crystal; system; functional; remark; result
a free-standing (001) film of 6 cation layers cut from polar orthorhombic (Pca21) HfO2; polar axis c, with 1 HCl taken up on each face per 26 Å² cell, faces named by its polarization as cut; LDA on r2SCAN+rVV10 geometries; not checked against measurements; parent bulk phase energy with the monoclinic (P21/c) bulk set to zero 48.6 meV per cation
unsupported 8-cation-layer (111) slab cleaved from ferroelectric o-ZrO₂ (Pca21); polar axis c, with 4 × (O replaced by 2 F) on each face per 46 Å² cell; one-shot HSE06 on r2SCAN+rVV10 orbitals and geometries; not checked against measurements; "parent bulk phase energy with the monoclinic (P21/c) bulk set to zero 62.4 meV per cation; ionization energy shift with respect to the bare film (referenced to the bulk band edge, average of both faces) 1.39 eV"
isolated slab with 5 metal-atom layers built from bulk P42/nmc Hf₀.₅Zr₀.₅O₂ in the (110) orientation; indexed on a 3.6 × 3.6 × 5.2 Å cell, Hf and Zr in alternate planes, bare; HSE06 on r2SCAN+rVV10 geometries; not checked against measurements; parent bulk phase energy with the monoclinic (P21/c) bulk set to zero 124.8 meV per cation